First-principles data

Compound & Symmetry & Case & Functional & Calculated smallest direct gap [eV] & experimental value \\
\hline
Na3As-type Na$_{3}$Sb & - & under 6 GPa pressure & DFT (r2SCAN) & 1.591 & Na3Sb (hexagonal, Na3As type, P63/mmc): band gap 1.1 eV (n-type) \\
HfSnS$_{4}$ & P-3m1 & under uniaxial strain of +1% in the [11-20] direction, other dimensions fixed & HSE06@PBE & 2.552 & - \\